Computed values

Calculations on L12 Zn3Mn (FM state) with DFT (r2SCAN) yield a net moment of 0.8 μB per atom.
With rVV10, we obtain for SnVTe4 (P2/m, monoclinic) (lattice fixed to that of VPtTe4) a net moment of 0.2 μB per atom.
Calculations on Ta4RuCo (P4/mmm, tetragonal) with DFT (r2SCAN) yield a net moment of 0.2 μB per atom.
With TPSS, we obtain for SnMnAg2 (Fm-3m, cubic) a net moment of 1.1 μB per atom.
Calculations on manganese nickel nitride (Pm-3m, cubic) with RPBE yield a net moment of 1.9 μB per atom.
With SCAN, we obtain for L10 MnPd (P4/mmm) a net moment of 0.0 μB per atom.
With DFT-PBEsol, we obtain for ordered CrSe0.5Te0.5 (Amm2, orthorhombic) ((100) in-plane biaxial strain of -1.5%) a net moment of 0.0 μB per atom.
With LAK, we obtain for Ni2PtMn (C2/m, monoclinic) a net moment of 1.4 μB per atom.
With DFT-PBEsol, we obtain for Ni5PtCo2 (P4/mmm, tetragonal) a net moment of 0.9 μB per atom.
With DFT (r2SCAN), we obtain for FeInCd2O5 (P63/mmc, hexagonal) a net moment of 0.6 μB per atom.
In experiments on MnPdSb (F-43m), the saturation moment per atom is 1.32 μB (C1b). With DFT (LDA), we obtain for half-Heusler MnPdSb a net moment of 1.3 μB per atom.
Calculations on TiMoS2Te2 (P-6m2) (-1.5% biaxial strain in the (0001) plane) with r2SCAN+rVV10 yield a net moment of 0.0 μB per atom.